Calculated properties

At the HSE06 level, a (100)-oriented BaNiGa₃ surface (space group I4mm) (8.8 Å thick) shows a work function of 3.37 eV.
Measurements on Au (phase not stated) find a work function of 5.1 eV (measured in UHV). At the PBEsol level, a (311)-oriented bcc gold surface (3.4 Å thick) shows a work function of 5.26 eV.
According to PBEsol, the (110) surface of Sc4RuAg3 (space group P4/mmm) (6.9 Å film) has a work function of 3.70 eV.
According to PBEsol, the (110) surface of Zr2PdGa (space group P4/mmm) (4.3 Å film) has a work function of 3.81 eV.